Computed values

Q: What does r2SCAN+rVV10 give for orthorhombic ZnBaAs₂ (space group Cmcm)?
A: The mean atoms-in-molecules (AIM) charge on Ba is 1.32 e, the mean atoms-in-molecules (AIM) charge on Zn is 0.42 e and the mean atoms-in-molecules (AIM) charge on As is -0.87 e.

Q: What does DFT (r2SCAN) give for the 119Sn Mössbauer spectrum of tetragonal Sn₁₂ScCa₃ (space group P4/mmm)?
A: The mean IS (vs. CaSnO₃ or SnO₂) is 2.56 mm/s.

Q: What does DFT (r2SCAN) give for SrAu6Ga (space group R-3m)?
A: The free-carrier plasma energy without interband screening is 4.21 eV, the unscreened plasma energy (minimum over polarisation directions) is 2.06 eV, the lowest plasmon excitation energy is 9.63 eV, the −ε1/ε2 at 633 nm is 0.46, the αs (opaque sample) is 36 % and the visible light transmittance of a 10 nm film is 26 %.

Task: estimate the DFT (r2SCAN) result for monoclinic Pt₂PdBa₂ (space group C2/c).
Answer: magnitude of the Pd quadrupole coupling constant 139 MHz and highest ν_NQR(Pd) 41.7 MHz

Q: What does DFT (r2SCAN) give for orthorhombic Al₂Ba (space group Imma)?
A: The real relative permittivity (n² − k²) at 633 nm is 5.0 and the absorptive part ε2 of the complex permittivity for 633 nm light is 27.

Task: estimate the r2SCAN+rVV10 result for Cs2NaInBi2 (space group Ibam).
Answer: valence-band separation Ev1 − Ev2 0.06 eV

Task: estimate the DFT (r2SCAN) result for rhombohedral Bi₄CaBaO₈ (space group R3m).
Answer: Bi–O nearest-neighbor distance 2.18 Å, Ca–O nearest-neighbor distance 2.37 Å and Ba–O nearest-neighbor distance 2.55 Å

Task: estimate the DFT (r2SCAN) result for behoite (BeO₂H₂).
Answer: bandgap pressure coefficient αP 84.5 meV/GPa, calculated volume deformation potential of the band gap aV -4.73 eV, calculated derivative of the smallest direct gap with respect to ln V -4.73 eV and bulk modulus under hydrostatic loading 56.0 GPa

Task: estimate the r2SCAN+U result for tetragonal MoLaO₄ (space group I4₁/a).
Answer: O 2p orbital occupancy per atom 4.8 and DOS-weighted average of E − E_VBM over occupied O 2p states -4.39 eV

Task: estimate the r2SCAN+U result for rhombohedral FeSrF₆ (space group R-3m).
Answer: imaginary dielectric function ε2 (interband only) at 0.5 eV 3.3, imaginary dielectric function ε2 (interband only) at 0.75 eV 0.01, imaginary dielectric function ε2 (interband only) at 1 eV 0.00, imaginary dielectric function ε2 (interband only) at 1.25 eV 0.00, imaginary dielectric function ε2 (interband only) at 1.5 eV 0.11 and imaginary dielectric function ε2 (interband only) at 2 eV 1.1

Task: estimate the r2SCAN+U shifted to the HSE06 gap result for rhombohedral CeLa₃Rb₄O₈ (space group R-3m).
Answer: calculated blueshift of the absorption onset from the bandgap 1.12 eV, optical absorption edge at 10 μm⁻¹ (direct transitions only) 5.96 eV, direct contribution to the absorption coefficient at 589 nm 0.00 per μm and photovoltaic efficiency limit of a 0.5 μm film from direct optical transitions 4.7 %

Q: What does DFT (r2SCAN) give for tetragonal CuRhSrSb₂ (space group P4/nmm)?
A: The Rh–Sb nearest-neighbor distance is 2.62 Å, the Cu–Sb nearest-neighbor distance is 2.69 Å and the Sr–Sb nearest-neighbor distance is 3.44 Å.

Q: What does DFT (r2SCAN) give for Sc3RuZn2 (space group Cmmm)?
A: The ħω_p is 3.51 eV, the Fermi velocity vF (rms) is 4.47 ×10⁵ m/s, the ρλ is 19.2 ×10⁻¹⁶ Ω m², the lowest Drude plasma frequency is 2.51 eV, the maximum plasma energy ħω_p is 4.32 eV and the resistivity–mean free path product along the best axis is 13.8 ×10⁻¹⁶ Ω m².

Q: What does r2SCAN+rVV10 give for rhombohedral MgLi₃Na₃Br₈ (space group R-3m)?
A: The E above hull is 8 meV per atom, the cohesion energy is 3.21 eV atom⁻¹ and the crystal density is 3.47 g cm⁻³.

Task: estimate the DFT (r2SCAN) result for rhombohedral Bi₂Au₉Ca (space group R-3m).
Answer: ħω_p 3.99 eV, Fermi velocity vF (rms) 5.98 ×10⁵ m/s, ρλ 19.5 ×10⁻¹⁶ Ω m², lowest Drude plasma frequency 3.95 eV, maximum plasma energy ħω_p 4.07 eV and resistivity–mean free path product along the best axis 19.1 ×10⁻¹⁶ Ω m²

Task: estimate the DFT (r2SCAN) result for hexagonal ZrHf₃ (space group P6₃/mmc).
Answer: average imaginary part of the interband relative permittivity (800–2500 nm) 33

Task: estimate the DFT (r2SCAN) result for ZrTi2Ni4As4 (space group Pm).
Answer: mean atoms-in-molecules (AIM) charge on Zr 1.62 e, mean atoms-in-molecules (AIM) charge on Ti 1.44 e, mean atoms-in-molecules (AIM) charge on Ni -0.17 e and mean atoms-in-molecules (AIM) charge on As -0.95 e

Task: estimate the DFT (r2SCAN) result for tetragonal Al₃MgCa (space group I-4m2).
Answer: elastic stiffness constant C11 95.5 GPa, elastic stiffness constant C12 33.7 GPa, elastic stiffness constant C13 25.3 GPa, elastic stiffness constant C33 134 GPa, elastic stiffness constant C44 45.5 GPa and elastic stiffness constant C66 36.3 GPa

Q: What does r2SCAN+U give for trigonal CeCaNaBr₆ (space group P-31c)?
A: The energy separation to the next valence band of the same spin is 0.00 eV and the energy distance to the opposite-spin VBM is 1.23 eV.

Q: What does DFT (r2SCAN) give for orthorhombic MnSr₄N₄ (space group Pnma)?
A: The mean atoms-in-molecules (AIM) charge on Sr is 1.43 e, the mean atoms-in-molecules (AIM) charge on Mn is 0.95 e and the mean atoms-in-molecules (AIM) charge on N is -1.67 e.

Task: estimate the DFT (r2SCAN) result for Ni2Si (space group Pnma).
Answer: mean Bader atomic volume of nickel 10.8 Å³ and mean Bader atomic volume of silicon 10.3 Å³

Q: What does DFT (r2SCAN) give for orthorhombic PtRuMoV (space group Pmmm)?
A: The absorption cross section per particle volume (C_abs/V) for a small sphere immersed in water, 400 to 700 nm is 8.1 μm²/μm³ and the absorption cross section per particle volume (C_abs/V) for a small sphere immersed in water, 700 to 1350 nm is 3.5 μm²/μm³.

Task: estimate the r2SCAN shifted to the HSE06 gap result for monoclinic TlNdSe₂O₈ (space group C2/m) (remark: 4f levels left out).
Answer: optical absorption edge at 1 μm⁻¹ (direct transitions only) 5.67 eV, calculated blueshift of the absorption onset from the bandgap 0.27 eV, optical absorption edge at 10 μm⁻¹ (direct transitions only) 5.97 eV, direct contribution to the absorption coefficient at 589 nm 0.00 per μm and photovoltaic efficiency limit of a 0.5 μm film from direct optical transitions 0.0 %

Q: What does DFT (r2SCAN) give for monoclinic BiSc₆As₂P₃ (space group C2/m)?
A: The mean atoms-in-molecules (AIM) charge on Sc is 1.67 e, the mean atoms-in-molecules (AIM) charge on Bi is -1.31 e, the mean atoms-in-molecules (AIM) charge on As is -1.67 e and the mean atoms-in-molecules (AIM) charge on P is -1.78 e.